DFT results

With r²SCAN on HSE06 geometries, we obtain for Hf on In's site next to interstitial O in InGaZnO4 [P2/m] (Ga and Zn ordered in rows, charge 0, spin 1/2, on the In site with 6 O at a mean 2.19 Å, about Cs symmetry, nucleus: Zn with 6 O at 2.02 to 2.26 Å, 2.07 Å from the atom with the most spin) (remark: this charge is never the stable one; the isotropic part lacks core polarization) an isotropic ⁶⁷Zn hyperfine coupling a of -20.7 MHz and an axial ⁶⁷Zn hyperfine coupling b (A∥ = a + 2b) of 0.80 MHz.
With r²SCAN on r²SCAN+rVV10 geometries, we obtain for an O atom (in a molecule with no bond to the surface; bonded to H and O; donating an H bond to O; one of 2 alike) of intact adsorbed H2O2 on amorphous SiO2 surface at a coverage of 4.1 OH per nm² (surface coverage 0.69 nm⁻²) (remark: one small patch, and a learned potential made the glass; the surface is metastable, as it has a lower form; less sure, as electrons probably drifted into a level that the hole pulls down) a Bader charge of O (with the core hole, counting its charge) of -0.40 e and an adsorbate's gain of Bader electrons with the core hole (which overstates the charge transfer) of 0.18.